pristine W(110) compared to a-SiO2 with a surface OH density of 4.1 per nm², initial uptake of HfCl4 after the inhibitor diethyl disulfide (100 Pa; a full layer wherever it stays), gas-phase precursor at a pressure of 10 Pa
functional: transition-state theory on optB88-vdW//r2SCAN+rVV10 (no better than guessing on published processes)
remark: r2SCAN+rVV10 missed its lab check on sticking probabilities; first steps on ideal surfaces, not a film's selectivity; one patch of a glass that a learned potential made; the limits are for a further step that takes 1 s or no time; the slab has a lower form; this approach missed its lab check on selectivity; uptake on W(110) is rough
lower limit of log10 of the uptake-rate ratio W(110)/SiO2 at 150 °C: -13.7
lower limit of log10 of the uptake-rate ratio W(110)/SiO2 at 250 °C: -14.5
lower limit of log10 of the uptake-rate ratio W(110)/SiO2 at 350 °C: -15.0
maximum log10 ratio of uptake rates, W(110) over SiO2, at 150 °C (upper bound): -3.5
maximum log10 ratio of uptake rates, W(110) over SiO2, at 250 °C (upper bound): -3.7
maximum log10 ratio of uptake rates, W(110) over SiO2, at 350 °C (upper bound): -3.7